Calculated properties

With DFT (PBEsol), we obtain for Sc₂TiZn intermetallic [P4/mmm] a Debye temperature from elastic constants of 386.8 K.

With HSE06 hybrid DFT, we obtain for TiNb₅ intermetallic [Cmmm] a Debye temperature from elastic constants of 287.2 K.

With MACE-MPA-0 (machine-learned potential), we obtain for ordered In₀.₂₅Al₀.₇₅P₀.₅Sb₀.₅ [C2] a Debye temperature from elastic constants of 314.3 K.

Calculations on Ru₂NiCu intermetallic [R3̄m] with DFT (PBEsol) yield a Debye temperature from elastic constants of 464.8 K.

With AM05, we obtain for ordered Mg₀.₅Cd₀.₂₅Zn₀.₂₅O [I4̄2m] a Debye temperature from elastic constants of 397.8 K.

With DFT (PBEsol), we obtain for Fr5HF4 [I4/m] a Debye temperature from elastic constants of 127.8 K.

Calculations on MgYCuGa [F-43m] with DFT (PBEsol) yield a Debye temperature from elastic constants of 325.9 K.

With DFT (PBEsol), we obtain for ordered InAl₀.₇₅Ga₀.₂₅O₃ [P1̄] a Debye temperature from elastic constants of 600.5 K.

Calculations on Ca₃MgPBiI₂ [Pm] with DFT (PBEsol) yield a Debye temperature from elastic constants of 212.9 K and a directional harmonic mean hole mass ⟨1/mh*⟩⁻¹ of 0.386 mₑ.

With DFT (PBEsol), we obtain for ordered ZnSe₀.₂₅Te₀.₇₅ [Cmmm] a Debye temperature from elastic constants of 225.4 K.

With DFT (PBEsol), we obtain for the rubidium silver fluoride RbAgF₅ [C2/m] a Debye temperature from elastic constants of 215.2 K.

With DFT (PBEsol), we obtain for the scandium zirconium nitride ScZr₃N₄ [Cmmm] a Debye temperature from elastic constants of 731.1 K.

With HSE06 hybrid DFT, we obtain for LaCu₄In intermetallic [Cmmm] a Debye temperature from elastic constants of 277.1 K.

Calculations on TaSiC₂ [Pmn2₁] with DFT (PBEsol) yield a Debye temperature from elastic constants of 452.2 K.

Calculations on TiNiGa intermetallic [I4mm] with HSE06 hybrid DFT yield a Debye temperature from elastic constants of 421.5 K.

With DFT (PBEsol), we obtain for the manganese rhodium telluride MnRhTe [F4̄3m] a Debye temperature from elastic constants of 228.8 K.

Calculations on the magnesium vanadium nitride MgVN₂ [R3̄m] with DFT (PBEsol) yield a Debye temperature from elastic constants of 946.8 K.

With DFT (PBEsol), we obtain for the calcium cadmium sulfide Ca₂CdS₃ [Immm] a Debye temperature from elastic constants of 251.9 K.

With DFT (PBEsol), we obtain for Nb₂Ti₂CN₃ [Pm] a Debye temperature from elastic constants of 749.1 K.

With DFT-LDA, we obtain for the calcium lanthanum sulfide CaLaS₂ [P4/mmm] a Debye temperature from elastic constants of 375.0 K.

With DFT (PBEsol), we obtain for the barium magnesium sulfide Ba₂MgS₃ [P3̄m1] a Debye temperature from elastic constants of 261.3 K.

With DFT (PBEsol), we obtain for MgSc2Cd [P4/mmm] a Debye temperature from elastic constants of 329.9 K.

Calculations on ordered Ba₀.₂₅Sr₀.₂₅Ca₀.₅O [P4/mmm] with rigid-ion Morse (force field) yield a Debye temperature from elastic constants of 398.3 K.

With HSE06 hybrid DFT, we obtain for Ti₂PtAl₃ intermetallic [Cmmm] a Debye temperature from elastic constants of 468.8 K.